Calculated properties

CaSc₂Ni in No. 11 by DFT-r2SCAN -> mass density 3.15 g/cm³, energy relative to competing phases 18 meV atom⁻¹, cohesive energy per atom 3.93 eV per atom, DOS at EF 0.92 per eV per atom
NiWSiO6 in I41/amd by r²SCAN+U -> mass density 6.19 g/cm³, energy relative to competing phases 169 meV atom⁻¹
Ir₂SiO₇ in No. 17 by r²SCAN+rVV10 -> mass density 7.78 g/cm³, energy relative to competing phases 86 meV atom⁻¹, cohesive energy per atom 5.42 eV per atom, DOS at EF 0.38 per eV per atom
Na₂FeAlMo₂O₁₀ in No. 187 by r²SCAN+U -> mass density 3.79 g/cm³, energy relative to competing phases 86 meV atom⁻¹
NiAuO₂(NO₃) in No. 2 by r²SCAN+rVV10 -> mass density 5.46 g/cm³, energy relative to competing phases 107 meV atom⁻¹, cohesive energy per atom 3.90 eV per atom
HgZnSn₂Sb₄ in No. 82 by r²SCAN+rVV10 -> mass density 6.28 g/cm³, energy relative to competing phases 24 meV atom⁻¹, cohesive energy per atom 2.56 eV per atom, DOS at EF 0.00 per eV per atom
Sr₂YSnN₃ in No. 62 by DFT-r2SCAN -> mass density 5.34 g/cm³, cohesive energy per atom 4.62 eV per atom
MgGa₂SiO₆ in No. 14 by DFT-r2SCAN -> mass density 4.66 g/cm³, cohesive energy per atom 5.47 eV per atom
CrNbRuSe₆ in No. 2 by r²SCAN+rVV10 -> mass density 6.23 g/cm³, energy relative to competing phases 51 meV atom⁻¹, cohesive energy per atom 4.42 eV per atom, DOS at EF 0.35 per eV per atom
CaHf₅Pd in No. 63 by DFT-r2SCAN -> mass density 11.16 g/cm³, energy relative to competing phases 51 meV atom⁻¹, cohesive energy per atom 5.61 eV per atom, DOS at EF 0.56 per eV per atom
Cs₂EuO₂ in No. 60 by DFT-r2SCAN -> mass density 5.62 g/cm³, energy relative to competing phases 140 meV atom⁻¹, cohesive energy per atom 3.68 eV per atom
CuI in No. 164 by r²SCAN+rVV10 -> mass density 6.04 g/cm³, cohesive energy per atom 2.97 eV per atom; vs experimental value: CuI (F-43m): cohesive energy = 2.66 eV per atom (heats of formation); CuI (marshite, F-43m): density = 5.63 g/cm³
Ti₂BS in No. 194 by DFT-PBEsol -> mass density 4.47 g/cm³, energy relative to competing phases 123 meV atom⁻¹, DOS at EF 0.59 per eV per atom
AsF in No. 4 by r²SCAN+rVV10 -> mass density 4.25 g/cm³, energy relative to competing phases 20 meV atom⁻¹, cohesive energy per atom 3.48 eV per atom, DOS at EF 0.03 per eV per atom
MoMn₇As₆ in No. 12 by r²SCAN+rVV10 -> mass density 6.72 g/cm³, cohesive energy per atom 3.88 eV per atom, DOS at EF 0.381 per eV per atom
Ti₂GeO₅ in No. 29 by r²SCAN+U -> mass density 4.36 g/cm³, energy relative to competing phases 40 meV atom⁻¹
La₃Nb₂Ge₂ in No. 63 by DFT-r2SCAN -> mass density 6.69 g/cm³, energy relative to competing phases 168 meV atom⁻¹, cohesive energy per atom 5.11 eV per atom, DOS at EF 0.71 per eV per atom
NaHfS₂ in No. 166 by r²SCANh -> mass density 5.72 g/cm³
FeSn₂Ge in No. 143 by DFT-r2SCAN -> mass density 5.91 g/cm³, energy relative to competing phases 106 meV atom⁻¹, cohesive energy per atom 3.69 eV per atom
Ge2S4F in C2 by r²SCAN+rVV10 -> mass density 3.13 g/cm³, energy relative to competing phases 16 meV atom⁻¹, cohesive energy per atom 3.79 eV per atom
ordered Sc₀.₅Ga₀.₅N in No. 26 by DFT-r2SCAN -> mass density 4.63 g/cm³, energy relative to competing phases 200 meV atom⁻¹, cohesive energy per atom 5.33 eV per atom
BaTcO3 in Pm-3m by DFT-PBEsol -> mass density 7.40 g/cm³, energy relative to competing phases 11 meV atom⁻¹
YRhOsS₅ in No. 2 by r²SCAN+rVV10 -> mass density 6.63 g/cm³, energy relative to competing phases 97 meV atom⁻¹, cohesive energy per atom 5.33 eV per atom, DOS at EF 0.07 per eV per atom
CeSm2Ru2 in C2/c by DFT-r2SCAN -> mass density 9.13 g/cm³, energy relative to competing phases -6 meV atom⁻¹, DOS at EF 0.78 per eV per atom